{"formula": "HoY3Ti4O14", "sg": "C2/c", "xc": "r²SCAN", "density [g/cm³]": 5.49, "energy above competing phases [meV/atom]": 10}
{"formula": "Sc5In7Sn8", "sg": "P4/m, #83", "case": "(131) face", "xc": "r²SCAN", "work function [eV]": 4.01}
{"formula": "NbWO4", "sg": "Pbcn", "xc": "r²SCANh", "remark": "the magnetic order is undecided", "largest atomic moment [μB]": 0.53, "magnetisation [T]": 0.00}
{"formula": "HgIn6Te4", "sg": "P-1, #2", "xc": "r²SCAN+rVV10", "calculated band gap [eV]": 0.00}